Computed values

When Ba2GaTaO6 (space group R-3m) is calculated with DFT-r2SCAN, the Pugh's ratio B/G is 2.02, the speed of sound (longitudinal) is 5.59 km/s, the speed of sound (transverse waves) is 3.05 km/s, the average acoustic velocity is 3.41 km/s, the θD is 422 K and the minimum phonon thermal conductivity is 1.1 W/m·K.
We ran DFT-r2SCAN on CuAlTeS (space group Cc) and found that its Pugh's ratio B/G is 2.14, its speed of sound (longitudinal) is 4.93 km/s, its speed of sound (transverse waves) is 2.64 km/s, its average acoustic velocity is 2.95 km/s, its θD is 311 K and its minimum phonon thermal conductivity is 0.71 W/m·K.
When C28H38Br2Cu2N2P2PtS2 (space group P-1) is calculated with r²SCAN+rVV10, the Pugh's ratio B/G is 2.12, the speed of sound (longitudinal) is 2.94 km/s, the speed of sound (transverse waves) is 1.58 km/s, the average acoustic velocity is 1.76 km/s, the θD is 238 K and the minimum phonon thermal conductivity is 0.69 W/m·K.
We ran r²SCAN+rVV10 on C2H2KN5O2 (space group P21/c) and found that its Pugh's ratio B/G is 2.82, its speed of sound (longitudinal) is 3.85 km/s, its speed of sound (transverse waves) is 1.89 km/s, its average acoustic velocity is 2.12 km/s, its θD is 277 K and its minimum phonon thermal conductivity is 0.81 W/m·K.
When CaIr2GaP (space group P4/nmm) is calculated with DFT-r2SCAN (remark: metallic, and in good metals electrons carry most of the heat), the Pugh's ratio B/G is 2.84, the speed of sound (longitudinal) is 4.82 km/s, the speed of sound (transverse waves) is 2.36 km/s, the average acoustic velocity is 2.65 km/s, the θD is 308 K and the minimum phonon thermal conductivity is 0.81 W/m·K.
We ran DFT-r2SCAN on KYW2O8 (space group C2/c) and found that its Pugh's ratio B/G is 2.28, its speed of sound (longitudinal) is 4.98 km/s, its speed of sound (transverse waves) is 2.62 km/s, its average acoustic velocity is 2.93 km/s, its θD is 370 K and its minimum phonon thermal conductivity is 1.0 W/m·K.
We ran DFT-r2SCAN on Mn2Co2IrPtAl2 (space group P-4m2) (remark: metallic, and in good metals electrons carry most of the heat) and found that its Pugh's ratio B/G is 2.02, its speed of sound (longitudinal) is 5.46 km/s, its speed of sound (transverse waves) is 2.98 km/s, its average acoustic velocity is 3.33 km/s, its θD is 422 K and its minimum phonon thermal conductivity is 1.2 W/m·K.
When Ti8Mo2Ir (space group C2/m) is calculated with DFT-r2SCAN (remark: metallic, and in good metals electrons carry most of the heat), the Pugh's ratio B/G is 2.54, the speed of sound (longitudinal) is 5.68 km/s, the speed of sound (transverse waves) is 2.89 km/s, the average acoustic velocity is 3.23 km/s, the θD is 381 K and the minimum phonon thermal conductivity is 1.0 W/m·K.
We ran DFT-r2SCAN on monoclinic Ba2BiTaO6 and found that its Pugh's ratio B/G is 2.95, its speed of sound (longitudinal) is 4.98 km/s, its speed of sound (transverse waves) is 2.40 km/s, its average acoustic velocity is 2.70 km/s, its θD is 321 K and its minimum phonon thermal conductivity is 0.87 W/m·K.
When Co2CuGe2 (space group Pmma) is calculated with DFT-r2SCAN (remark: metallic, and in good metals electrons carry most of the heat), the Pugh's ratio B/G is 1.91, the speed of sound (longitudinal) is 5.87 km/s, the speed of sound (transverse waves) is 3.26 km/s, the average acoustic velocity is 3.63 km/s, the θD is 464 K and the minimum phonon thermal conductivity is 1.3 W/m·K.
When YBi2TaO7 (space group Imma) is calculated with DFT-r2SCAN, the Pugh's ratio B/G is 2.05, the speed of sound (longitudinal) is 5.51 km/s, the speed of sound (transverse waves) is 3.00 km/s, the average acoustic velocity is 3.34 km/s, the θD is 410 K and the minimum phonon thermal conductivity is 1.1 W/m·K.
We ran r²SCAN+U on ZnMn3Fe8O16 (space group R3m) and found that its Pugh's ratio B/G is 2.61, its speed of sound (longitudinal) is 7.26 km/s, its speed of sound (transverse waves) is 3.65 km/s, its average acoustic velocity is 4.09 km/s, its θD is 548 K and its minimum phonon thermal conductivity is 1.6 W/m·K.